Simulation summary

With DFT (PBEsol), we obtain for YNi2Ga (space group P63/mmc, No. 194) a formation energy from the elements of -0.6 eV per atom. With DFT (r2SCAN), we obtain for YbAl2Si2 (space group P-3m1, No. 164) a formation energy from the elements of -0.4 eV per atom. With MS-PBEl, we obtain for zircon-type lutetium vanadate (space group I41/amd, No. 141) (remark: doubtful: it includes the strain energy of another functional's geometry) a formation energy from the elements of -2.9 eV per atom. Calculations on CaYAgTe3 (space group Cmcm, No. 63) with DFT (LDA) (remark: doubtful: it includes the strain energy of another functional's geometry) yield a formation energy from the elements of -1.1 eV per atom. With DFT (PBEsol), we obtain for AlGa3Ge4O14 (space group P1, No. 1) a formation energy from the elements of -2.0 eV per atom. Calculations on Ag4Al3GaS8 (space group C2) with DFT (r2SCAN) yield a formation energy from the elements of -0.9 eV per atom. With hybrid DFT (HSE06), we obtain for HfPdCu (space group P4/mmm, No. 123) (remark: doubtful: it includes the strain energy of another functional's geometry) a formation energy from the elements of -0.6 eV per atom. Calculations on Rb2CaZn2Se4 (space group C2/m, No. 12) with SevenNet-l3i5 (machine-learned potential) yield a formation energy from the elements of -1.2 eV per atom.